DFT results

We ran rev-vdW-DF2 on the reaction Ni(tmeda)* → Ni* + tmeda* on Ni/Si-terminated NiSi(010) (axes b < a < c) (tmeda: tetramethylethylenediamine) (remark: this method missed its lab check) and found that its forward activation barrier from the adsorbed reactant is 0.67 eV.

When the reaction BHF2* → BHF* + F* on Rh(100) is calculated with r2SCAN+rVV10//rev-vdW-DF2 (remark: the same calculation in rev-vdW-DF2 missed its lab check; the path may rise further; only an estimate, as no saddle converged; further bonds break past the saddle; the top lies below the separated reactants or products), the forward activation barrier from the adsorbed reactant is -0.02 eV and the saddle-point energy with respect to the gaseous reactant is -0.16 eV.

We ran RPBE//rev-vdW-DF2 on Ir(cod)* → Ir(cyclo[CH₂CH₂CHCHCH₂CHCHCH])* + H* on Ir(100) (cod: 1,5-cyclooctadiene) and found that its forward activation barrier from the adsorbed reactant is 1.19 eV.

We ran rev-vdW-DF2 on the reaction HCOOH* → HCOO* + H* on Ru(0001) precovered with 5.9 CO per nm² (1.02 nm² cell) (remark: this method missed its lab check on clean surfaces' barriers) and found that its forward activation barrier from the adsorbed reactant is 0.45 eV, its reverse barrier referenced to the products adsorbed separately is 1.36 eV and its ΔE_TS relative to the clean surface (gas-phase reference for both) is -0.07 eV.

We ran rev-vdW-DF2 on the fragmentation SiI₃CH₃(a) → CH₃(a) + SiI₃(a) on (210)-oriented HfSi with silicon termination (axis convention b < c < a) (remark: this method missed its lab check; an adsorbate has partly split; it probably has a faster way to split; only an estimate, as no saddle converged) and found that its forward activation barrier from the adsorbed reactant is 0.76 eV.

We ran RPBE//rev-vdW-DF2 on the reaction MoO2(acac)2* → MoO(acac)2* + O* on Mo(110) precovered with 9.1 CO per nm² (1.75 nm² cell, acac: acetylacetonate) (remark: the barrier may be too high, as the path starts above the reactants' lowest state; the reactant is unbound in this method, so this means little) and found that its forward activation barrier from the adsorbed reactant is 1.25 eV.

When SiFI2(ads) → SiI2(ads) + F(ads) on CoSi2(110) with mixed Co/Si termination is calculated with r2SCAN+rVV10//rev-vdW-DF2 (remark: the same calculation in rev-vdW-DF2 missed its lab check), the forward activation barrier from the adsorbed reactant is 0.88 eV.

We ran optB88-vdW//rev-vdW-DF2 on *COH → *CO + *H on NiAl(100) (Al-terminated) (remark: the same calculation in rev-vdW-DF2 missed its lab check; only an estimate, as no saddle converged) and found that its forward activation barrier from the adsorbed reactant is 0.72 eV.

When the reaction Ru(acac)2(CO)2* → Ru(acac)(CO)2* + acac* on Al-terminated RuAl(100) precovered with 4.3 C2H5 per nm² (1.61 nm² cell, acac: acetylacetonate) is calculated with RPBE//rev-vdW-DF2 (remark: only an estimate, as no saddle converged; the reactant is unbound in this method, so this means little; the top lies below the separated reactants or products), the forward activation barrier from the adsorbed reactant is -1.28 eV.

When the CCCC(CF)O* → CCCC(C)O* + F* step on a η2-CuAl(001) slab with Al/Cu termination, Miller indices referred to axes b < c < a is calculated with r2SCAN+rVV10//rev-vdW-DF2 (remark: the same calculation in rev-vdW-DF2 missed its lab check; the surface itself rearranges), the forward activation barrier from the adsorbed reactant is 0.13 eV.

We ran rev-vdW-DF2 on the reaction HfH(cyclo[CCHCHCHCH])Cp(NH)Cl* → Hf(cyclo[CCHCHCHCH])Cp(NH)Cl* + H* on Hf/N-terminated HfN(100) (remark: this method missed its lab check; the saddle has no imaginary mode on a rigid slab) and found that its forward activation barrier from the adsorbed reactant is 0.95 eV.